DFT results

| formula | space group | case | method | remark | bulk modulus B0 [GPa] |
|---|---|---|---|---|---|
| F6HfHg | R-3 | - | r2SCAN | doubtful: it relaxed to a cell whose proportions differ from the given one's by over 8% | 15 |
| I7PbSnY | Cm | - | PET-OMAD-S (machine-learned potential) | - | 11 |
| Pd3Pt3Cu2 | Immm | - | HSE06 | - | 199 |
| Ag2AlLu3 | P-3m1 | - | PBEsol | - | 81 |
| C2SiV2W | P63/mmc | - | PBEsol | - | 251 |
| AlCuNi2 | P4/mmm | - | HSE06 | - | 175 |
| Ga2STe2 | Cc | - | PET-OMat-S (machine-learned potential) | - | 21 |
| Ga3Al2As4Sb | R3m | - | PBEsol | - | 65 |
| Ag2Ga4HgLa2Zn | C222 | - | MACE-MPA-0 (machine-learned potential) | - | 71 |
| HLiLu2O3 | Immm | - | MACE-MPA-0 (machine-learned potential) | - | 132 |
| As3In4P | Pm-3m | - | PET-OMAD-S (machine-learned potential) | - | 67 |
| YAuInGa4 | P4/mmm | - | SevenNet-0 (machine-learned potential) | - | 64 |
| Ba6S3SeTe2 | C2 | - | PBEsol | - | 39 |
| Mn3CdN | Pm-3m | - | PET-OMat-S (machine-learned potential) | not the ground state | 110 |
| Hg4Mg3S5Se2 | R3m | - | PET-OMAD-S (machine-learned potential) | - | 54 |
| Ir2Mg3Si2Zn | P3m1 | - | PET-OMat-S (machine-learned potential) | - | 114 |
| Sc2IrPd | P4/mmm | - | HSE06 | - | 144 |
| BeMg4SSe4 | R3m | - | HSE06 | - | 55 |
| Al2Lu6O | Fm-3m | - | HSE06 | - | 69 |
| Ga2InMn2 | Cmmm | - | PET-OMat-S (machine-learned potential) | not the ground state | 60 |
| AsBr2Pb4Sb | P2/m | - | PET-OMat-S (machine-learned potential) | - | 33 |
| PPdY | F-43m | - | PBEsol | - | 114 |
| Cu2AlGaO4 | P-6m2 | 2 + 2 superlattice | PBEsol | - | 174 |
| PtTi4Zn | Cmmm | - | HSE06 | - | 150 |
| BaPt2Au3 | Cmmm | - | PBEsol | - | 132 |
| Ta2Ti3W | Amm2 | - | PBEsol | - | 163 |
| Al2GeMgN4 | I-42m | - | PBEsol | - | 180 |
| Zr10AgAu | C2/m | - | r2SCAN | - | 100 |
| N3Ta2W | R32 | - | r2SCAN | - | 373 |
| CaSSeSn | Pmm2 | - | PBEsol | - | 50 |
| Au2STe2 | C2/m | - | PBEsol | - | 23 |
| VNi5 | Cmmm | - | PBEsol | - | 238 |